Fe2GaGe [#139] was studied in DFT (r2SCAN), where its formation enthalpy equals 0.14 eV atom⁻¹. Within DFT (r2SCAN), Li2SrCr2Se5 [#12] is found to have an atomic volume of 21.0 Å^3/atom. Within hybrid DFT (HSE06), Hg2ZnO2 [#5] is found to have a calculated smallest direct band-gap energy Eg,dir of 1.74 eV and a calculated energy gap including spin-orbit interaction of 0.31 eV. Within r2SCAN+U, Mn2NbO6 [#102] is found to have a spin polarisation of the current along its most favourable direction of 0.00 %, a maximum altermagnetic spin splitting of 0.00 eV, a mean altermagnetic band splitting of 0.000 eV and an energy gain of the most stable altermagnetic configuration over the lowest non-altermagnetic one of -13.3 meV per magnetic atom. Zr2WRe3 [#194] was studied in DFT (PBEsol), where its calculated density equals 14.73 g/cc, its ΔE vs. competing phases equals 12 meV/atom and its density of states at the Fermi energy equals 0.96 per eV per atom. Within DFT (r2SCAN), Ti3Rh2 [I4/mmm] is found to have an atomic volume of 15.1 Å^3/atom. Within DFT (r2SCAN), CuAl3O6 [#206] is found to have an atomic volume of 9.0 Å^3/atom. Within DFT (r2SCAN), Ta2Fe3Co [P63/mmc] is found to have a G-modulus of 89 GPa and a Young's modulus of 230 GPa. SrMg2O3 [#11] was studied in DFT (r2SCAN), where its atomic volume equals 13.2 Å^3/atom. T′-phase lanthanum copper oxide was studied in hybrid DFT (HSE06), where its calculated bandgap equals 2.23 eV. Within r2SCAN+U, SrMnO(BO3) [#62] is found to have a formation enthalpy of -2.75 eV atom⁻¹. Within r2SCAN+rVV10, TaCO4 [#14] is found to have a magnetic moment per atom of 0.00 μB/atom.